Ti3Co3NiPtAl2 (Cm), -3.6% uniaxial strain along [010], other dimensions held
functional: PBEsol+DMFT
largest lasting moment of a d shell in the paramagnet: 0.524 μB
largest instantaneous moment of a d shell: 1.603 μB
mass enhancement of the quasiparticles: 1.529

Y2Ta2Rh3 (R-3m)
functional: PBEsol+DMFT
largest lasting moment of a d shell in the paramagnet: 0.075 μB
largest instantaneous moment of a d shell: 1.256 μB
mass enhancement of the quasiparticles: 1.036

Sr2FePbO6 (I4/m)
functional: PBEsol+DMFT
remark: not the ground state
largest lasting moment of a d shell in the paramagnet: 3.517 μB
largest instantaneous moment of a d shell: 3.709 μB

MnFe9CoPt (I4/mmm), I4/mmm order with 100% unlike pairs
functional: PBEsol+DMFT
largest lasting moment of a d shell in the paramagnet: 2.861 μB
largest instantaneous moment of a d shell: 3.245 μB

Al2Ru (P4/mmm)
functional: PBEsol+DMFT
largest lasting moment of a d shell in the paramagnet: 0.052 μB
largest instantaneous moment of a d shell: 1.366 μB
mass enhancement of the quasiparticles: 1.076

Ta4Co3 (P6/mmm)
functional: PBEsol+DMFT
largest lasting moment of a d shell in the paramagnet: 0.182 μB
largest instantaneous moment of a d shell: 1.486 μB
mass enhancement of the quasiparticles: 1.196

CoAg4Ni3 (Pm)
functional: PBEsol+DMFT
largest lasting moment of a d shell in the paramagnet: 1.531 μB
largest instantaneous moment of a d shell: 1.801 μB

BaIrRhO6 (P-31m)
functional: PBEsol+DMFT
largest lasting moment of a d shell in the paramagnet: 0.222 μB
largest instantaneous moment of a d shell: 1.395 μB
mass enhancement of the quasiparticles: 1.069